Formula; Symmetry; Case; Functional; Result
Mn3Al4; I4/mmm, No. 139; neutral H_i, 35-atom cell; DFT-PBEsol; "near-Fermi-level density of states (DOS, window half-width ≈ 0.4 eV) 0.659 states/eV per atom; spin polarisation near the Fermi level -27.45 %; total spin magnetic moment of the cell 1.563 μ_B; max. atomic spin moment m_s 1.127 μ_B"
Ta4Co7Ag; R-3m, No. 166; neutral V_Ta (next to 3 Ag, 9 Co and 4 Ta), 36-atom cell; DFT-r2SCAN; "near-Fermi-level density of states (DOS, window half-width ≈ 0.4 eV) 1.026 states/eV per atom; spin polarisation near the Fermi level -6.59 %; max. atomic spin moment m_s 1.701 μ_B"
TiRu2NiAl2; P4mm, No. 99; -; DFT-PBEsol; near-Fermi-level density of states (DOS, window half-width ≈ 0.4 eV) 0.434 states/eV per atom
La2NiAg; P21/m; -; DFT-PBEsol; near-Fermi-level density of states (DOS, window half-width ≈ 0.4 eV) 0.903 states/eV per atom
Ca2GaAl2; C2/m, No. 12; Zn_Ga, 1 in 6; DFT-r2SCAN; near-Fermi-level density of states (DOS, window half-width ≈ 0.4 eV) 0.439 states/eV per atom
Ag5Cu4; R3, No. 146; Au_Ag (site 1 of 3), 5% Au; DFT-r2SCAN; near-Fermi-level density of states (DOS, window half-width ≈ 0.4 eV) 0.273 states/eV per atom
Ti6CO2; Pnnm, No. 58; neutral V_Ti (site 1 of 2), 36-atom cell; DFT-HSE06; near-Fermi-level density of states (DOS, window half-width ≈ 0.4 eV) 0.457 states/eV per atom
CsCl-type ruthenium aluminide; -; Pd_Ru, 1 in 16; DFT-r2SCAN; near-Fermi-level density of states (DOS, window half-width ≈ 0.4 eV) 0.686 states/eV per atom